Calculated properties

We ran hybrid DFT (HSE06) on the complex formed by substitutional Si on the Zr site and substitutional Ge on the Zr site in monoclinic ZrO2 (charge +1, spin 1/2, about C1 symmetry, nucleus: Zr with 7 O at 2.04 to 2.27 Å, 2.25 Å from the atom with the most spin) (remark: the sign means little, as η is near 1) and found that its CQ(⁹¹Zr) is 19.9 MHz and its nuclear quadrupole coupling asymmetry η is 0.96.